Calculations on a pair made of boron-site carbon and a hydrogen interstitial in h-BN (P6_3/mmc) (at the measured lattice, charge +1, spin 1/2, about C3v symmetry, nucleus: N with 1 C at 1.43 Å and 2 B at 1.47 Å, 2.03 Å from the atom with the most spin, mean of 3 alike) with hybrid DFT (HSE06) (remark: this charge is never the stable one) yield a l = 1 component of the spin population in the atom's PAW sphere of 0.111 electrons.
Calculations on a pair made of hafnium-site scandium and hafnium-site silicon in orthorhombic HfO2 (Pca2_1) (charge 0, spin 1/2, about C1 symmetry, nucleus: O with 3 Hf at 2.01 to 2.22 Å, 2.77 Å from the atom with the most spin) with hybrid DFT (HSE06) (remark: a lower, rearranged state exists; the electron may be partly the host's own) yield a l = 1 component of the spin population in the atom's PAW sphere of 0.027 electrons.